Simulation summary

With DFT (r2SCAN), we obtain for N_O defect near the interface between amorphous Al$_{2}$O$_{3}$ and the amorphous In$_{3}$GaZn$_{2}$O$_{8}$ beneath it (a-In$_{3}$GaZn$_{2}$O$_{8}$ side, 0.1 Å from interface 1, local coordination 1 Al + 1 Ga + 1 In) (remark: one site in one model; a metastable level in HSE06; the glass itself may hold the carrier; the same calculation in HSE06 missed its lab check) a transition level above valence band of amorphous In3GaZn2O8 (0/-1) of 0.80 eV.
Calculations on Zn on Hf's site near the interface of amorphous HfO2 on amorphous In3GaZn2O8 (0.9 Å into the amorphous HfO2 from interface 2, at a site bonded to 8 O) with hybrid DFT (HSE06) (remark: one site in one model; a metastable level; this method missed its lab check) yield a transition level above valence band of amorphous In3GaZn2O8 (-1/-2) of 1.34 eV, a transition level below conduction band of amorphous In3GaZn2O8 (-1/-2) of 0.92 eV, a transition level above valence band of amorphous HfO2 (-1/-2) of 1.30 eV and a transition level below conduction band of amorphous HfO2 (-1/-2) of 4.26 eV.